[HISS] Ca2Ge4Se3S3 in P2/m, on the lattice of Ca2Sn4Se3S3: electron band mass = 0.25 m0
[PBEsol+D3(BJ)] orthorhombic C2N2Te3 in Pnma, no. 62: electron band mass = 0.60 m0
[DFT (r2SCAN)] InGa6P7 in I-4m2, +1% biaxial strain in the (110) plane: electron band mass = 0.32 m0
[SCAN] trigonal Ca2SnTe3 in P-3m1, no. 164: electron band mass = 0.25 m0